First-principles data

r²SCAN+rVV10 gives Cs<sub>2</sub>Au<sub>2</sub>Se<sub>3</sub> (cesium gold selenide) in C2/c an abs(C<sub>Q</sub>) for Au of 675 MHz and a highest ν<sub>NQR</sub>(Au) of 338 MHz.